Calculated properties

r²SCAN molecular dynamics run on diamond(111), with one H on each top C atom, recoil ejection of C from the surface, kick along the outward normal to the C atom, which has 4 C-C bonds to the surface and lies 1.59 Å below the highest atom, 0.88 nm² cell at 0 K (remark: this method missed its lab check on differences between elements' cohesive energies; from the kinematics of one elastic head-on hit from behind, so not a sputtering threshold) finished: minimum He ion energy needed to transfer the threshold recoil energy = 33.3 eV, minimum Ne ion energy needed to transfer the threshold recoil energy = 26.7 eV, minimum Ar ion energy needed to transfer the threshold recoil energy = 35.2 eV, minimum Kr ion energy needed to transfer the threshold recoil energy = 57.0 eV, minimum Xe ion energy needed to transfer the threshold recoil energy = 81.4 eV, threshold incident electron energy Eth for knock-on ejection = 122 keV
r²SCAN molecular dynamics run on (2×1)-reconstructed Si0.5Ge0.5(100) surface with one H bonded to each dimer atom and 2.4 HCl per nm² added afterward, recoil ejection of Cl from the surface, kick along the outward normal to the Cl atom, which has 1 Cl-Si bond to the surface and is outermost, 1.22 nm² cell at 0 K (remark: not checked against measurements; from the kinematics of one elastic head-on hit from behind, so not a sputtering threshold) finished: minimum He ion energy needed to transfer the threshold recoil energy = 11.2 eV, minimum Ne ion energy needed to transfer the threshold recoil energy = 4.43 eV, minimum Ar ion energy needed to transfer the threshold recoil energy = 4.11 eV, minimum Kr ion energy needed to transfer the threshold recoil energy = 4.90 eV, minimum Xe ion energy needed to transfer the threshold recoil energy = 6.11 eV, threshold incident electron energy Eth for knock-on ejection = 62.3 keV